[HSE06] baddeleyite-type hafnium dioxide, strontium substitutional on hafnium complexed with a copper interstitial defect (Sr_Hf–Cuᵢ), charge 0, spin 1/2, about C1 symmetry, nucleus: Hf with 7 O at 2.04 to 2.29 Å, 3.77 Å from the atom with the most spin (remark: hardly checked against measurements for such a metal; the isotropic part lacks core polarization): A_iso(¹⁷⁷Hf) = 4.39 MHz, ¹⁷⁷Hf dipolar HFC A_dip (A∥ = A_iso + 2A_dip) = 0.89 MHz